Computed values

We ran LAK on r2SCAN geometries on an O atom (bonded to 3 In at 2.07 to 2.21 Å) in amorphous In-Ga oxide (In:Ga = 2:1) (defect-free, quenched sample 1) (remark: such values missed their lab check; a learned potential made the glass) and found that its C_Q(¹⁷O) is 3.64 MHz.